Simulation summary

Compound  System  Functional  Remark  Result
CHCCH* fragmentation step giving CHC* + CH* on an Rh(111) slab  -  optB88-vdW//rev-vdW-DF2  not checked against measurements  ΔE_rxn (species adsorbed separately) 0.05 eV
the reaction CHNH* → CNH* + H* on Al-terminated Al3Ti(110)  -  rev-vdW-DF2  not checked against measurements  ΔE_rxn (species adsorbed separately) 0.56 eV
a-Si₃N₄ with 4.3 NH₂/nm² and 4.3 NH/nm²  reaction [C4H7O2]* + HfCl4 → Cl* + [C4H7O2]HfCl3 at a full inhibitor layer of butanoic acid (bound by nPrCOOH + NH2* → C4H7O2* + NH3; 4.3 per nm²), surface cell area 1.16 nm²  r2SCAN+rVV10  not checked against measurements; its edge-sharing tetrahedra may be unusually reactive; one patch of a glass that a learned potential made; the separated products may be too high; the slab has a lower form  energy of the separated products relative to the separated reactants 0.24 eV
bare W(110)  reaction MoF6 → MoF5* + F* at a full inhibitor layer of trimethoxy(propyl)silane (bound by Si(nPr)(OMe)3 → SiC5H13O2* + CH2O* + ½ H2; 2.0 per nm²), 1.48 nm² cell  r2SCAN+rVV10  not checked against measurements; the inhibitors move aside, over an unknown barrier  reaction energy from the separated reactants to the adsorbed products -2.93 eV
a-Si₂N₂O  reaction Si-O + NH3 → Si-NH2 + H-O of one molecule with one Si-O bond, minimum over the sampled bonds of this type  r2SCAN on r2SCAN+rVV10 geometries  the same calculation in r2SCAN+rVV10 missed its lab check on reaction energies; a learned potential made the glass; the attacked bond doesn't fully break  energy of reaction from the separated gas molecule and glass, negative when energetically favored -0.03 eV
F-terminated α-cristobalite SiO₂(101) (4.9 F nm⁻²)  etch step (*O)3SiF + ClF3(g) → (*O)2SiF2 + *OClF2 (ClF3 breaking the Si-O back bond), cell area 1.63 nm²  RPBE//r2SCAN+rVV10  not checked against measurements; other bonds change too  reaction energy from separated reactants to product 1.27 eV
pristine Pt(111)  reaction Si(nPr)(OMe)3 → C6H15O3Si* + H* (by C-H scission; Si(nPr)(OMe)3 = trimethoxy(propyl)silane), surface cell area 1.07 nm²  r2SCAN+rVV10  not checked against measurements; its electronic state is in doubt  energy of the adsorbed products relative to the separated reactants, with surface annealing -1.65 eV
bare Mo(110)  reaction Ru(tmm)(CO)3 → Ru(tmm)(CO)3* (between the inhibitors; Ru(tmm)(CO)3 = tricarbonyl(trimethylenemethane)ruthenium) at a full inhibitor layer of ethanol (bound by EtOH → C2H5O* + ½ H2; 5.9 per nm²), 1.54 nm² cell  rev-vdW-DF2//r2SCAN+rVV10  not checked against measurements; the inhibitors move aside, over an unknown barrier  reaction energy from the separated reactants to the adsorbed products -2.26 eV